First-principles data

Within r2SCAN+U, CaSmNiFeO₆ (Pc) is found to have a cell volume per atom of 10.9 Å^3/atom.
Within DFT (r2SCAN), LaTbMgAl (F4̄3m) is found to have an E_f of -0.29 eV per atom.